Formula  Case  Method  Remark  Work function after adsorption [eV]
bare Cu(111)  adsorbed product of the step Co(C5H5)(CO)* → Co(C5H5)* + CO* (earlier: CoCp(CO)2 dissociates at its bond to CO), coverage 1.14 per nm²  r2SCAN on r2SCAN+rVV10 geometries  may be in another magnetic state; the product may have lower forms  4.55